{"formula": "YTlOSe", "sg": "Pmm2", "xc": "DFT-PBE", "volume [Å3/atom]": 29.6}
{"formula": "InN2P", "case": "atomically thin sheet, bilayer, 180° twist, N above a hollow site", "xc": "PBE+D3", "remark": "doubtful", "E_vac − E_F [eV]": 4.14}